First-principles data

rhombohedral ordered MgTe₀.₇₅Se₀.₂₅ [R3m, rhombohedral]
functional: DFT-HSE06
calculated band gap: 2.84 eV

rhombohedral Rb₃Tl₃MnCl₈ [R-3m, rhombohedral]
functional: DFT-HSE06
calculated least direct gap: 4.81 eV
calculated band gap with spin-orbit coupling: 4.54 eV

tetragonal MnPd₄Au₄ [I4/mmm, tetragonal]
functional: DFT-r2SCAN
nearest neighbours (Mn–Au): 2.79 Å
nearest neighbours (Pd–Pd): 2.79 Å

orthorhombic BaRhBiSb [Cmcm, orthorhombic]
functional: r2SCAN+rVV10
field gradient Vzz (Bi): -33.0 ×10²¹ V/m²
field gradient's asymmetry (Bi): 0.28
quadrupole coupling size (Bi): 337 MHz
highest NQR line (Bi): 55.8 MHz
field gradient Vzz (Sb): 31.1 ×10²¹ V/m²
field gradient's asymmetry (Sb): 0.58

tetragonal MnPd₇Sb₂As₂ [I4/mmm, tetragonal]
functional: DFT-r2SCAN
sizes of spin moments (with spin-orbit coupling, Mn): 4.17 μB
net spin moment (with spin-orbit coupling): 4.25 μB per formula unit

orthorhombic CaLaCr₂O₆ [Pmn2₁, orthorhombic]
functional: r2SCAN+U
nearest neighbours (Cr–O): 1.93 Å
nearest neighbours (Ca–O): 2.35 Å
nearest neighbours (La–O): 2.39 Å

orthorhombic ScVF₇ [Cmcm, orthorhombic]
functional: r2SCAN+U
volume: 12.7 Å³/atom

tetragonal Pt₃CuZn₄ [I4/mmm, tetragonal]
functional: DFT-r2SCAN
states at the Fermi level: 0.23 per eV per atom